crystal	system	theory	remark	result
TiN(100) (clean surface)	C atom (bonded to 3 H and N; one of 8 alike) of intact adsorbed Zr(NMe2)4, coverage 0.86 per nm²	r2SCAN ΔSCF on r2SCAN+rVV10 geometries	its lab check passed, but had no case like this; the hole is probably overscreened in this small cell	binding energy E_b of the carbon 1s level with respect to the Fermi energy after calibration to one experimental line 286.66 eV
low-density amorphous structure of InGaZnO₄ at 5.53 grams per cubic centimetre	In atom (neighbours O at 2.03, 2.08, 2.18 and 2.23 Å; H at 1.94 Å; nearest metal In at 3.06 Å; 1.94 Å from the defect) at an O vacancy holding one H (charge +1; as H on metal; the missing O was bonded to 4 In; nearest metals In at 2.2 Å, In at 2.3 Å, In at 2.5 Å, In at 2.5 Å and Ga at 3.5 Å)	LAK ΔSCF on r2SCAN geometries	not checked against measurements; a learned potential made the glass; without the cell's charged background, about 0.2 eV higher per unit of positive charge	In 3d core-level shift (CLS) from the mean In binding energy in the pristine film 0.47 eV